First-principles data

crystal & case & method & remark & passivation energy referenced to molecular O$_{2}$ (negative = exothermic, E$_{F}$ at mid-gap of GaN) [eV] & passivation reaction energy (negative if exothermic) from H2O, releasing H2 (Fermi level at mid-gap of GaN) [eV] \\
\hline
N vacancy plus O close to the interface between Si$_{3}$N$_{4}$ and a polar face of GaN & 1.4 Å from the Si$_{3}$N$_{4}$/Ga-face GaN(0001) interface (interface 1), on the GaN side & DFT-r2SCAN & one site in one model; not checked against measurements & -5.29 & -2.81 \\